| Formula | Case | Method | Remark | Initial-state O 1s binding energy relative to the average for oxygen in the defect-free film [eV] | ΔEB(O 1s, initial state) with respect to the same site in the defect-free cell [eV] |
|---|---|---|---|---|---|
| a-InGaZnO4 (cooling rate 3 K/ps) | O atom (bonded to 3 Ga; 3.94 Å from the defect) at interstitial H (charge +1; as a hydroxyl; nearest metals Ga at 2.3 Å, Zn at 2.4 Å, Zn at 2.5 Å, Ga at 2.6 Å and Zn at 3.2 Å) | r2SCAN meta-GGA | not checked against measurements; a learned potential made the glass; without the cell's charged background, about 0.2 eV higher per unit of positive charge; with the core hole its sign may differ | 0.32 | -0.02 |